1. amorphous SiO₂ slab bearing 4.1 OH per square nanometer of surface, gain peak (mostly the O-H stretch of hydrogen-bonded OH bonded to Si; the higher in wavenumber of 2 such) in the infrared difference spectrum (after less before, reacting groups only, field normal to the surface, 20 cm-1 line width) of the step O-H* + SiMe3(NEt2) → O-SiMe2(NEt2)* + CH4, 1.5 nm² surface cell: r2SCAN+rVV10 (remark: not checked against measurements; one small patch, and a learned potential made the glass; the product may have lower forms) infrared intensity gained (per cell, as that of one line of the same height) 13 km/mol